Computed values

- Pb3Se2Te(1 0 0) surface (Immm, orthorhombic), 8.9 Å slab: PW91 electron affinity χ 3.61 eV
- WMoTe4 (Pmma), sheet, 2 layers: LDA electron affinity χ 4.02 eV